crystal  system  method  remark  result
hydroxylated low-cristobalite SiO2(101) with 4.9 non-geminal silanols per nm²  etch step (*O)3Si(OH) + HCl(g) → (*O)2SiCl(OH) + *OH (HCl breaking the Si-O back bond), 1.63 nm² surface cell  HSE06-D3(BJ)//r²SCAN+rVV10  r2SCAN+rVV10 missed its lab check on barriers  E_a from the adsorbed state 1.35 eV; ΔE_TS (relative to the separated reactants) 0.90 eV; reverse barrier 0.09 eV; E_a,overall (largest rise from any state to a later one) 1.35 eV
H-terminated Si(001)-(2×1) except at the reaction site  reaction SnH3* → SnH* + H2(g) (elimination from an adsorbed fragment; the group's H leaves with one of its own H atoms) at the two atoms of one dimer (Si-SnH3 and Si-H), 2.36 nm² surface cell  rev-vdW-DF2//r²SCAN+rVV10  not checked against measurements; a higher saddle may lie on the way; a lower path may exist; the surface rearranged as it relaxed  energy barrier 1.16 eV; reverse barrier height with respect to the products in their adsorbed state 0.78 eV
Si0.5Ge0.5(100), with OH on each dimer's Si and H on its Ge, on alternate sides of the row  reaction Ge-H* + SiMe3(NMe2) → Ge-SiMe3* + HNMe2 (SiMe3(NMe2) = (dimethylamino)trimethylsilane), 1.22 nm² supercell  rev-vdW-DF2//r²SCAN+rVV10  r2SCAN+rVV10 missed its lab check on barriers; one random arrangement of the alloy  activation barrier relative to the adsorbed state 1.16 eV; saddle-point energy relative to the isolated reactants 0.33 eV